* ScCsGeSe3 [P21/m, #11]: HSE06 computed E_gap 1.53 eV
* manganese mononitride [Pmmn, #59]: HSE06 computed E_gap 0.00 eV
* Na2AcIO6 [P21/c]: r2SCAN computed E_gap 3.38 eV
* TiMn2BaSi2O10 [P21/m, #11]: HSE06 computed E_gap 1.69 eV
* ZnPt2Fe [Pmmm, #47]: HSE06 computed E_gap 0.00 eV
* InPdIrHf [F-43m, #216]: HSE06 computed E_gap 0.00 eV
* Li3CeP2 [P-3m1]: HSE06 computed E_gap 0.96 eV
* NaSn2IBr4 [C2/m]: HSE06 computed E_gap 2.93 eV
* NbTi2P2 [P4/mbm, #127]: r2SCAN computed E_gap 0.00 eV
* Fr2TlTaO4 [Imm2]: HSE06 computed E_gap 4.66 eV
* Np3HgK4O12 [Im-3m, #229]: HSE06 computed E_gap 2.68 eV
* InRh3La2Ge4 [P-4m2, #115]: HSE06 computed E_gap 0.00 eV
* Pd2ScGe [Cmcm, #63]: r2SCAN computed E_gap 0.00 eV
* NaAlH4 [Cmcm]: HSE06 computed E_gap 6.03 eV
* Al2Si2O9H4 [Cc, #9]: HSE06 computed E_gap 7.13 eV
* C7H8BiBr3Te [P21/c, #14]: HSE06 computed E_gap 3.23 eV
* PuPaCdO6 [P42nm, #102]: r2SCAN computed E_gap 1.32 eV
* Ta4AmNa3O12 [Amm2, #38]: HSE06 computed E_gap 0.00 eV
* PuMnBaO6 [P-31c, #163]: HSE06 computed E_gap 2.62 eV
* Cs2CaSe2O6 [R-3m, #166]: HSE06 computed E_gap 5.87 eV
* Sc2Cu2Ge4O13 [P21/m, #11]: r²SCAN+U computed E_gap 2.75 eV
* cesium tetrafluoroberyllate [Pnma, #62]: HSE06 computed E_gap 9.06 eV
* Zn2CaTeO6 [R3, #146]: r2SCAN computed E_gap 2.74 eV
* CoCuCl3 [C2/m, #12]: HSE06 computed E_gap 2.68 eV
* In5GaSn [Imma]: r2SCAN computed E_gap 0.00 eV
* GaNa2BSe4 [I-4, #82]: HSE06 computed E_gap 3.11 eV
* Cs3Pb2Br3Cl4 [Immm]: HSE06 computed E_gap 2.76 eV
* CaCuO2 [P4/mmm]: HSE06 computed E_gap 2.37 eV; vs observed: band gap 1.5 eV
* C10H10O4 [P21/c, #14]: HSE06 computed E_gap 5.44 eV
* Al3CoHf2 [P63/mmc, #194]: r2SCAN computed E_gap 0.00 eV
* La4RhAl12 [Im-3m]: r2SCAN computed E_gap 0.00 eV
* Cs4S2H2Se [I4/mmm, #139]: HSE06 computed E_gap 2.89 eV